Calculated properties

Formula & System & Functional & Remark & Mean Born effective charge of Pb along a [e] & Mean Born effective charge of Pb along b [e] & Mean Born effective charge of Pb along c [e] & Mean Born effective charge of Ti along a [e] & Mean Born effective charge of Ti along b [e] & Mean Born effective charge of Ti along c [e] \\
\hline
PbTiO3 with the perovskite structure & (111) orientation, film under +2% biaxial strain, in Cm, with pseudocubic a ≤ b ≤ c & PBEsol on r2SCAN+rVV10 geometries & not checked against measurements & 3.72 & 3.72 & 3.43 & 5.96 & 5.96 & 5.50 \\